Simulation summary

amorphous InGaZnO4 of low density (4.75 g/cm³), O atom (bonded to 1 In, 1 Ga and 1 Zn; 3.16 Å from the defect) at interstitial H (charge -1; as a hydroxyl; nearest metals Ga at 2.4 Å, In at 2.5 Å, Zn at 2.7 Å, In at 2.9 Å and In at 3.0 Å)
functional: r²SCAN
remark: such values missed their lab check; a learned potential made the glass; metals trap two of the electrons, and in HSE06 such forms are almost never as stable as charge +1
¹⁷O quadrupole coupling constant (C_Q): 4.84 MHz
EFG asymmetry parameter η: 0.19